{"formula": "amorphous InGaZnO4 (cooled at 3 K/ps)", "case": "O atom (bonded to 2 In and 1 Zn; 4.00 Å from the defect) at an O vacancy (charge +2; the missing O was bonded to 3 Ga; nearest metals Ga at 1.7 Å, Ga at 2.1 Å, Ga at 2.7 Å, Ga at 2.7 Å and In at 3.3 Å)", "xc": "DFT (r2SCAN)", "remark": "such values missed their lab check; a learned potential made the glass; includes a lasting rearrangement of the glass", "¹⁷O quadrupolar coupling constant C_Q [MHz]": 6.15, "electric-field-gradient (EFG) asymmetry η": 0.32}